Computed values

formula & case & functional & remark & segregation energy ΔE_seg from a bulk W substitutional site (negative if bound) [eV] \\
\hline
Re impurity at the Σ9 (114)[11̄0] symmetric tilt grain boundary in body-centered cubic W & W substitutional site, 1.4 Å off the boundary plane, 1 solute/0.85 nm² & r2SCAN meta-GGA & this method missed its lab check & -0.46 \\